CsLiFeS2 in Cmme, spins 120° spiral by DFT (PBEsol) => computed energy gap 0.00 eV
NiN4H6O4 in No. 12 by DFT (r2SCAN) => CBM effective mass 2.79 m_e